Computed values

At the r2SCAN level, AuRbF6 (space group R-3) ((0001)-plane biaxial strain: +1%) shows a total energy per atom referenced to zero strain of -0.133 meV atom⁻¹ and a half-trace of the in-plane stress tensor (compression negative) of 0.475 GPa.
At the PET-MAD-S 1.6 (machine-learned potential) level, Ta3W (space group Immm) (+5.4% shear strain between [100] and [010]) shows a total energy per atom referenced to zero strain of 9.067 meV atom⁻¹ and a shearing stress of 3.165 GPa.
According to r²SCAN+rVV10, GaYI2Cl2 (space group P-1) ((001)-plane biaxial strain: +1%) has a total energy per atom referenced to zero strain of 0.390 meV atom⁻¹ and a half-trace of the in-plane stress tensor (compression negative) of 0.199 GPa.
According to EAM (force field), Cu5AgNi (space group R3m) (under biaxial strain of +2% in the (0001) plane, other dimensions fixed) has a total energy per atom referenced to zero strain of 7.431 meV atom⁻¹ and a half-trace of the in-plane stress tensor (compression negative) of 4.436 GPa.